DFT results

* bare Si(100), with buckled dimers (p(2×2)), band of the Si-Cl stretch of Cl bonded to Si (one mode per cell) at the reacting site after the step SiMe3Cl → SiMe3* + Cl*, 1.2 nm² cell: rev-vdW-DF2 (remark: the product may have lower forms) mean bond length ⟨r⟩ of the stretching bonds 2.111 Å
* amorphous SiO2 with a surface OH density of 4.1 nm⁻², band of the antisymmetric Mo-Cl stretch of Cl bonded to Mo (one mode per cell) at the reacting site after the step O-H* + (O)2MoCl3* → (O)3MoCl2* + HCl (earlier: MoCl5 binds at O-H and loses Cl as HCl, then the grafted group loses Cl as HCl to another O-H), 1.5 nm² surface cell: r2SCAN+rVV10 (remark: one small patch, and a learned potential made the glass; the product may have lower forms) mean bond length ⟨r⟩ of the stretching bonds 2.270 Å, Cartesian spring constant between the bonded atoms along the internuclear axis 13.5 eV/Å²
* β-Si3N4(0001) surface terminated with 6.0 NH2 and 6.0 NH per nm², band of the less bonded N-H stretch of hydrogen-bonded NH2 bonded to Hf and Si (one mode per cell) at the reacting site after the step N-HfCl3* + NH3 → N-HfCl2(NH2)* + HCl (earlier: HfCl4 binds at N-H and loses Cl as HCl), 1.5 nm² surface cell: r2SCAN+rVV10 (remark: the product may have lower forms) mean bond length ⟨r⟩ of the stretching bonds 1.014 Å, Cartesian spring constant between the bonded atoms along the internuclear axis 40.3 eV/Å², d(H···N) 2.26 Å
* OH-covered monoclinic HfO2(-111) (2.3 terminal OH nm⁻², 2.3 bridging OH nm⁻²), band of the O-H stretch of hydrogen-bonded OH bonded to two Hf (the lower in wavenumber of 2 such; one mode per cell) at the reacting site after the step O-H* + O-Hf(OH)3* → (O)2Hf(OH)2* + H2O (earlier: HfCl4 binds at O-H and loses Cl as HCl, then H2O replaces the grafted group's Cl with OH, releasing HCl (three times)), 1.3 nm² surface cell: r2SCAN+rVV10 (remark: the product may have lower forms) mean bond length ⟨r⟩ of the stretching bonds 0.997 Å, Cartesian spring constant between the bonded atoms along the internuclear axis 34.2 eV/Å², d(H···O) 1.73 Å
* bare Mo(110) surface, band of the symmetric C-H stretch of CH3 bonded to N (one mode per cell) at the reacting site after the step SiMe3(NMe2) → SiMe3* + NMe2*, 1.1 nm² surface cell: r2SCAN+rVV10 (remark: the product may have lower forms) mean bond length ⟨r⟩ of the stretching bonds 1.103 Å, Cartesian spring constant between the bonded atoms along the internuclear axis 26.4 eV/Å²
* bare Ir(111), band of the C-H stretch of CH3 bonded to N (the lower in wavenumber of 2 such; 2 modes per cell) at the reacting site before the step SiMe3* → SiMe2* + Me* (earlier: SiMe3(NMe2) dissociates at its bond to NMe2), 1.0 nm² cell: rev-vdW-DF2 mean bond length ⟨r⟩ of the stretching bonds 1.113 Å
* Ru(0001), with a quarter layer of O in hcp hollows (2×2), band of the C-C stretch of CH bonded to two C and Pt (mixed with the bend of CH bonded to two C and Pt; the 2nd highest in wavenumber of 3 such; 2 modes per cell) at the reacting site after the step Pt(MeCp)Me3 → Pt(MeCp)Me2* + Me*, 1.0 nm² surface cell: PBEsol (remark: the product may have lower forms) mean bond length ⟨r⟩ of the stretching bonds 1.429 Å
* hydroxylated α-Al2O3(0001) surface with 15.3 bridging OH groups per nm², band of the C-C stretch of CH3 bonded to C (mixed with the bend of OH bonded to two Al; twist of CH2 bonded to C and Ru; the higher in wavenumber of 2 such; one mode per cell) at the reacting site after the step Ru(dmbd)(CO)3 → Ru(dmbd)(CO)2* + CO (dmbd = 2,3-dimethylbutadiene), 1.4 nm² surface cell: rev-vdW-DF2 (remark: the product may have lower forms) mean bond length ⟨r⟩ of the stretching bonds 1.504 Å
* bare Cu(100) surface, band of the antisymmetric N-C stretch of CH3 bonded to N (mixed with the rock of CH3 bonded to N; one mode per cell) at the reacting site after the step SiMe3(NMe2) → SiMe3* + NMe2*, 1.0 nm² surface cell: r2SCAN+rVV10 (remark: the product may have lower forms) mean bond length ⟨r⟩ of the stretching bonds 1.463 Å, Cartesian spring constant between the bonded atoms along the internuclear axis 18.6 eV/Å², share of the assigned vibration in the band 64 %
* amorphous InGaZnO4 with a surface OH density of 6.9 nm⁻², band of the O-H stretch of weakly hydrogen-bonded OH bonded to Ga and In (one mode per cell) at the reacting site before the step O-H* + O-Si(SiCl3)Cl2* → (O)2Si(SiCl3)Cl* + HCl (earlier: Si2Cl6 binds at O-H and loses Cl as HCl; SiCl3 = trichlorosilyl), 1.2 nm² surface cell: r2SCAN+rVV10 (remark: one small patch, and a learned potential made the glass) mean bond length ⟨r⟩ of the stretching bonds 0.967 Å, Cartesian spring constant between the bonded atoms along the internuclear axis 47.2 eV/Å², d(H···Cl) 2.52 Å
* bare Al(111) surface, band of the antisymmetric N-C stretch of CH3 bonded to N (mixed with the rock of CH3 bonded to N; the lower in wavenumber of 2 such; one mode per cell) at the reacting site after the step Hf(NMe2)4 → Hf(NMe2)3* + NMe2*, 1.1 nm² surface cell: rev-vdW-DF2 (remark: the product may have lower forms) mean bond length ⟨r⟩ of the stretching bonds 1.481 Å
* Ge(100)-(2×1) with 0.5 ML SH and 0.5 ML H (one of each on every dimer, SH all on one side of the row), band of the Ge-H stretch of GeH bonded to three Ge (one mode per cell) at the reacting site before the step S-H* + MoO2Cl2 → S-MoO2Cl* + HCl, 1.3 nm² surface cell: PBEsol mean bond length ⟨r⟩ of the stretching bonds 1.549 Å